Computed values

Compound; Space group; Case; Method; Remark; Fermi contact term for ⁶⁹Ga [MHz]; Ga-69 dipolar hyperfine constant A_dip (A∥ = A_iso + 2A_dip) [MHz]
wurtzite GaN; P63mc; As on N's site next to As on N's site, charge +1, spin 1/2, about Cs symmetry, nucleus: Ga with 3 N at 1.92 Å and 1 As at 2.34 Å, 2.34 Å from the atom with the most spin, mean of 2 alike; DD-PBE0 on HSE06 geometries; the isotropic part lacks core polarization; 106; 26.1
zinc blende gallium arsenide; F-43m, cubic; nitrogen-gallium pair (N_As–Ga_As), charge -1, spin 1/2, about C1 symmetry, nucleus: Ga with 4 Ga at 2.38 to 2.50 Å, part of the defect and with the most spin; PBEsol on HSE06 geometries; the isotropic part lacks core polarization; -7.44; 62.8
monoclinic gallium oxide; -; silver dopant on a gallium site (Ag_Ga), charge 0, spin 1, on the Ga site with 6 O at a mean 2.00 Å, about Cs symmetry, nucleus: Ga with 4 O at 1.83 to 1.86 Å, 3.36 Å from the atom with the most spin, mean of 2 alike; DD-PBE0 on HSE06 geometries; the isotropic part lacks core polarization; -10.6; 1.04